- AgTaO3 (Pm-3m): hybrid DFT (HSE06) theoretical min. direct gap 3.685 eV, hole effective mass (harmonic mean over directions) 1.508 m0, shear modulus (VRH average) 105.8 GPa, Young's modulus (Voigt–Reuss–Hill average) 275.0 GPa, elastic stiffness constant C<sub>11</sub> 468.7 GPa, elastic stiffness constant C<sub>12</sub> 107.8 GPa